amorphous oxide with a metal composition of In:Ga:Zn = 1:3:6, Ga atom (bonded to 4 O at 1.80 to 1.92 Å), no defects, quench #3
functional: HSE06 on r2SCAN geometries
remark: such values missed their lab check; a learned potential made the glass
C_Q (e²qQ/h) of ⁷¹Ga: -19.7 MHz

diamond cubic Si, pair made of a carbon substitutional and a zinc substitutional, charge -1, spin 1/2, about Cs symmetry, nucleus: Zn with 1 C at 2.12 Å and 3 Si at 2.42 to 2.53 Å, part of the defect, 2.51 Å from the atom with the most spin
functional: r2SCAN on HSE06 geometries
remark: the isotropic part lacks core polarization
⁶⁷Zn Fermi contact parameter a: -12.7 MHz
Zn-67 anisotropic HFCC A_dip (A∥ = A_iso + 2A_dip): 8.25 MHz

titanium at the coincidence-lattice interface of ruthenium (0001) with the nitrogen-terminated (111) face of TiN, interfacial solute density of one atom per 1.01 nm², 16:13 surface cells in coincidence at 13.9°, TiN side strained by 0.3% and 0.3%
functional: r²SCAN
remark: this method missed its lab check; an idealized interface, with no sites tried inside the TiN
Δ(2γ_int) per solute atom in the Rice-Wang model, solute on the TiN fracture surface (negative = embrittling): -0.59 eV
solute effect on work of separation, ΔW_sep per unit area, solute on the TiN cleavage surface: -0.09 J/m²

non-crystalline In-Ga oxide of metal composition In:Ga = 1:2, O atom (bonded to 1 In and 2 Ga; 3.09 Å from the defect) at an O vacancy (charge 0; the missing O was bonded to 2 In and 2 Ga; nearest metals Ga at 1.5 Å, In at 1.9 Å, In at 2.3 Å, Ga at 2.5 Å and Ga at 3.4 Å)
functional: LAK on r2SCAN geometries
remark: such values missed their lab check; a learned potential made the glass
C_Q(¹⁷O): 4.21 MHz

gaseous Zr(NEtMe)4, name: tetrakis(ethylmethylamido)zirconium (TEMAZ)
functional: binary-encounter-Bethe (BEB) theory on Hartree-Fock orbitals with an ωB97M-V threshold
remark: not checked against measurements; Hartree-Fock's electronic state may differ from DFT's
total ionisation cross section σ_ion for 8 eV electrons: 0.288 Å²
total ionisation cross section σ_ion for 10 eV electrons: 1.41 Å²
total ionisation cross section σ_ion for 12 eV electrons: 2.85 Å²
total ionisation cross section σ_ion for 15 eV electrons: 6.53 Å²
total ionisation cross section σ_ion for 20 eV electrons: 16.1 Å²
total ionisation cross section σ_ion for 30 eV electrons: 30.7 Å²

alpha-quartz SiO2, sodium interstitial, charge 0, spin 1/2, about C1 symmetry, nucleus: O with 2 Si at 1.59 to 1.69 Å, 1.69 Å from the atom with the most spin
functional: HSE
remark: this charge is never the stable one
principal component of A(¹⁷O) with the smallest absolute value: -115 MHz
¹⁷O A-tensor eigenvalue of intermediate magnitude: -117 MHz
largest-magnitude principal value of the ¹⁷O hyperfine tensor: -166 MHz
core spin-polarisation contribution to A_iso(¹⁷O): 11.0 MHz

the aqueous oxidation of the Ge-Si bond of Ge(GeH3)2(OH)-SiH3 (a cluster model of SiGe) by HO2⁻, 3 further explicit waters, etchant at 1 mol/L, multistep oxidation
functional: LC-ωPBE-D3(BJ)/SMD//B3LYP-D4
remark: this method missed its lab check; a lower path may exist; ωB97M-V's barriers for Ge and SiGe are far above those from measured etch rates
Gibbs energy of activation at 25 °C taken as the largest increase from the reactants or any preceding minimum: 54.1 kJ/mol
log10 of the per-bond transition state theory rate in s⁻¹ at 25 °C in 1 M etchant: 3.3

surface reaction CH3C(N)CHO(ads) + O(ads) → CH3C(N)CO(ads) + OH(ads) on Cu(111)
functional: rev-vdW-DF2
remark: this method missed its lab check
activation energy Ea (reference: reactants adsorbed separately): 1.16 eV

clean Ru(0001), methoxo(methyl)bis(methylcyclopentadienyl)hafnium adsorbed on a full inhibitor layer of ethanol (bound by EtOH → C2H5O* + ½ H2; 5.7 per nm²), supercell area 1.57 nm², p_gas = 10 Pa
functional: transition-state theory on r2SCAN+rVV10
remark: not checked against measurements; with estimated vibrations
log10 θ_mol,eq (fractional, non-reactive) at 250 °C: -10.0

free-standing HfO2 slab (parent phase: monoclinic P21/c, orientation: (100), cation layers: 6), both surfaces substituted, each with 1 × (3 O → 2 N) per 27 Å²
functional: r2SCAN+rVV10
remark: not checked against measurements
surface energy γ (mean of both faces, relative to the crystal and free NH3 and H2O at 0 K): 5.27 J/m²
excess energy over the bulk monoclinic (P21/c) polymorph and free NH3 and H2O molecules at 0 K: 1491.1 meV per cation
net energy cost per swap of 3 O in the bare film for 2 N, supplied by NH3 with loss of H2O (negative if downhill): 5.208 eV
absolute vacuum-level difference between the two surfaces: 0.11 eV
shift in bulk-based ionization potential from the bare-slab value (averaged over both surfaces): -1.91 eV

aqueous Si-Si cleavage reaction between HF and the Si(SiH3)F2-SiH3 cluster model of silicon, 1 M etchant, 6 more waters treated explicitly, associative channel
functional: r2SCAN-D4/SMD//B3LYP-D4
remark: this method missed its lab check; the change with temperature is unreliable; B3LYP-D4 and ωB97M-V disagree, so the saddle may be misplaced
log10 of the per-bond transition state theory rate in s⁻¹ at 80 °C in 1 M etchant: 0.2

gas-phase reaction Mg(OEt)2 → Mg(OH)(OEt) + C2H4
functional: transition-state theory on PBE0-D3(BJ)
remark: not checked against measurements
log10 k∞ (s⁻¹) at 200 °C: -14.5
log10 k∞ (s⁻¹) at 300 °C: -9.6
log10 k∞ (s⁻¹) at 400 °C: -6.1

clean C54-TiSi2(001), surface Ti atom (bonded to 8 Si, and to N of the adsorbate; 0.1 Å below the adsorbate-free surface's top heavy atom) beside adsorbed atomic N, adsorption density 0.64 nm⁻²
functional: r2SCAN ΔSCF on r2SCAN+rVV10 geometries
remark: its lab check passed, but had no case like this; the thin slab distorts; the surface is metastable, as it has a lower form; its calibration, in a metal, may not carry over
binding energy of the Ti 2p3/2 photoemission line (zero at the Fermi level, calibrated using one measured line): 453.87 eV

decomposition of adsorbed Al(acac) to adsorbed Al and adsorbed acac on the (111) surface of iridium, acac: acetylacetonate
functional: harmonic transition-state theory on RPBE//rev-vdW-DF2
remark: DFT didn't follow the whole path
log10(k1/s⁻¹), forward step, T = 200 °C: -19.5
log10(k1/s⁻¹), forward step, T = 300 °C: -14.2
log10(k1/s⁻¹), forward step, T = 400 °C: -10.4
log10 of the reverse reaction rate per site in s⁻¹ at unit coverages and 300 °C: 8.6

low-density amorphous InGaZnO4 (5.53 g/cm³), Zn atom (bonded to 4 O and 1 H; to 5 O without the defect; 1.84 Å from the defect) at an O vacancy holding one H (charge -1; as H on metal; the missing O was bonded to 1 In, 1 Ga and 1 Zn; nearest metals Ga at 1.8 Å, Zn at 1.9 Å, In at 2.6 Å, Ga at 2.8 Å and Ga at 3.4 Å)
functional: r²SCAN
remark: not checked against measurements; a learned potential made the glass; metals trap two of the electrons, and in HSE06 such forms are almost never as stable as charge +1; without the cell's charged background, about 0.2 eV higher per unit of positive charge; with the core hole its sign may differ
Zn 1s XPS binding energy shift (initial-state approximation) referenced to the mean of all Zn sites in the defect-free film: 0.67 eV
Zn 1s binding energy shift in the initial-state approximation, relative to the same atom without the defect: 0.93 eV

4H-SiC (space group P6_3mc), rhenium incorporated on the silicon sublattice, quasi-cubic Si site, spin moment 2 μB in charge state +1 and 1 μB in charge state 0
functional: HISS
remark: this method missed its lab check
(0/+1) level relative to the valence band maximum: 2.24 eV
(0/+1) level's depth below the conduction band minimum: 1.44 eV

aqueous cleavage of the Si-O bond of Si(OH)-O at a corner of the cube Si8O12, whose other corners bear H (a cluster model of SiO2) by OH⁻, 1 M etchant, 3 more waters treated explicitly, associative channel
functional: B3LYP-D4/C-PCM
remark: this method missed its lab check
Gibbs free energy increase at 25 °C between the two points that define the ωB97M-V barrier: 78.4 kJ/mol

H-elimination step cyclo[CH2CH2CH2CH2CH2CH2CH2CH]* → cyclo[CH2CH2CH2CH2CH2CH2CHCH]* + H* on an IrAl(110) slab with Al/Ir termination
functional: optB88-vdW//rev-vdW-DF2
remark: the same calculation in rev-vdW-DF2 missed its lab check
activation energy from the adsorbed reactant: 0.64 eV

elementary step MoO2Cl2* → MoOCl2* + O* on H-covered Mo(110) with 10.7 preadsorbed H atoms per nm², in-plane cell area 1.12 nm²
functional: harmonic transition-state theory on optB88-vdW//rev-vdW-DF2
remark: the same calculation in rev-vdW-DF2 missed its lab check on clean surfaces' barriers; the layer rearranges into a higher form than its reference, and a lower one may exist; may be too fast, as any rise to the separated fragments isn't counted
log10 of the reactive uptake coefficient at 300 °C, excluding site blocking by the layer: 0.0

amorphous In-Ga-Zn oxide (In:Ga:Zn = 1:1:2), O atom (bonded to 1 In, 1 Ga and 2 Zn; 3.95 Å from the defect) at interstitial H (charge -1; as a hydroxyl; nearest metals In at 2.5 Å, In at 2.6 Å, Zn at 2.6 Å, Zn at 2.8 Å and In at 2.9 Å)
functional: r²SCAN
remark: such values missed their lab check; a learned potential made the glass; metals trap two of the electrons, and in HSE06 such forms are almost never as stable as charge +1
C_Q(¹⁷O): 2.77 MHz
electric field gradient asymmetry parameter: 0.67

amorphous oxide with a metal composition of In:Ga:Zn = 10:1:1, O atom (neighbours In at 2.11 Å (which has 6 O), In at 2.12 Å (4 O), In at 2.20 Å (5 O), In at 2.20 Å (6 O); 2.68 Å from the defect) at an O vacancy holding one H (charge +1; as H on metal; the missing O was bonded to 4 In; nearest metals In at 2.2 Å, In at 2.2 Å, In at 2.3 Å, In at 2.3 Å and In at 3.4 Å)
functional: r²SCAN
remark: not checked against measurements; a learned potential made the glass; without the cell's charged background, about 0.2 eV higher per unit of positive charge; with the core hole its sign may differ
O 1s XPS binding energy shift (initial-state approximation) referenced to the mean of all O sites in the defect-free film: 0.23 eV
O 1s binding energy shift in the initial-state approximation, relative to the same atom without the defect: 0.38 eV

sapphire (Al2O3), cobalt interstitial, spin magnetic moments of 0 and 1 μB in charge states +3 and +2, respectively, metastable in charge state +2
functional: HISS
remark: such values missed their lab check
E_rel (q = +3, from the q = +2 geometry): 1.61 eV
SHR in charge state +3, from the geometry of charge state +2: 20
effective phonon frequency ħΩ for charge state +3 in the +3/+2 configuration coordinate diagram: 76 meV
E_rel (q = +2, from the q = +3 geometry): 1.71 eV
SHR in charge state +2, from the geometry of charge state +3: 21
effective phonon frequency ħΩ for charge state +2 in the +3/+2 configuration coordinate diagram: 75 meV

TiN(111) fully covered by NH groups sitting where the next N atoms would be, MoO2Cl2 adsorbed, A = 0.93 nm² per cell
functional: rev-vdW-DF2//r2SCAN+rVV10
remark: not checked against measurements; crowded by its periodic images; the adsorbed molecule is an ion
ΔE_ads for the molecularly adsorbed state (negative = stable): -0.91 eV

neutral Ca atom interacting with a neutral Ag atom in vacuum, lowest-energy state found, with respect to the isolated atoms
functional: scalar-relativistic Hartree-Fock
remark: not checked against measurements
interaction energy at a separation of 0.6 Å: 962.6 eV
interaction energy at a separation of 0.7 Å: 556.0 eV
interaction energy at a separation of 0.8 Å: 327.9 eV
interaction energy at a separation of 0.9 Å: 202.3 eV
interaction energy at a separation of 1 Å: 130.1 eV
interaction energy at a separation of 1.1 Å: 86.10 eV